m-HfO2, Hg_Hf, overall spin moment 1 μB when the defect charge is -3, 0 μB when it is -4, metastable arrangement when it is -4 / HSE06 (remark: one charge is never the lowest (negative U); such values missed their lab check) / ΔE_rel at q = -3, initial geometry q = -4: 1.95 eV / ΔE_rel at q = -4, initial geometry q = -3: 1.48 eV
α-quartz O2Si, v_O-v_Si complex, total magnetization (μB): 1 for q = +1, 0 for q = 0 / HISS (remark: one charge is never the lowest (negative U); such values missed their lab check) / ΔE_rel at q = +1, initial geometry q = 0: 1.94 eV / Huang–Rhys factor in charge state +1, starting from the geometry of charge state 0: 51 / effective phonon frequency ħΩ for charge state +1 in the +1/0 configuration coordinate diagram: 33 meV / ΔE_rel at q = 0, initial geometry q = +1: 2.25 eV / Huang–Rhys factor in charge state 0, starting from the geometry of charge state +1: 52 / effective phonon frequency ħΩ for charge state 0 in the +1/0 configuration coordinate diagram: 39 meV